Computed values

r²SCAN+rVV10 gives the etch step *OH + *OH → *O + H2O(g) (H2O forming from OH and a neighbouring OH; once the site has reacted with 2 HBr) on bare anatase TiO₂(001) surface (in-plane supercell area: 1.28 nm2) (remark: the reference surface relaxed to a lower form; the saddle covers only a later part of the step; the surface is metastable, as it has a lower form) an oxygen-hydrogen distance in the transition-state geometry, for the bond that forms of 1.36 Å, a r(O-H) at the TS, bond broken of 1.09 Å, an O-Ti distance at the transition state, a bond that the reaction breaks, shorter of two of 1.93 Å, an O-Ti distance at the transition state, a bond that the reaction breaks, longer of two of 4.00 Å and a lower-bound estimate of the imaginary harmonic frequency at the transition state of 582 cm-1.